At the r²SCAN level, CsCl-type CoSi (Pm-3m, cubic) (AFM, alternating (110) planes) shows a density of states within about 0.4 eV of the Fermi level of 0.693 states/eV per atom and a largest spin moment on one atom of 0.364 μB.

According to MS0, NbRu5NiAl5 (I-4m2, tetragonal) has a density of states within about 0.4 eV of the Fermi level of 0.408 states/eV per atom.

According to r²SCAN+D3(BJ)-ATM+SOC, Lu3ZrRu4 (C2/m, monoclinic) has a density of states within about 0.4 eV of the Fermi level of 0.726 states/eV per atom.

According to HSE, Mg4Pd2GaAl (P-6m2) (remark: doubtful: the k-mesh, or the interpolation on it, may be too coarse) has a density of states within about 0.4 eV of the Fermi level of 0.279 states/eV per atom.

According to r²SCAN-L, AgIn5 (I4/mcm) (remark: doubtful) has a density of states within about 0.4 eV of the Fermi level of 0.383 states/eV per atom.

According to SCAN, FeAl5Cd (Ama2, orthorhombic) has a density of states within about 0.4 eV of the Fermi level of 0.322 states/eV per atom.

At the GGA-PBEsol level, BaNi2Zn3 (Cmcm, orthorhombic) shows a density of states within about 0.4 eV of the Fermi level of 0.578 states/eV per atom.

According to r²SCAN, Cu4Ag2Al9 (C2/m, monoclinic) (uniaxially strained by -0.75% along [010]) has a density of states within about 0.4 eV of the Fermi level of 0.298 states/eV per atom, an energy relative to the unstrained cell of 0.349 meV/atom and a uniaxial stress, positive in tension of -0.855 GPa.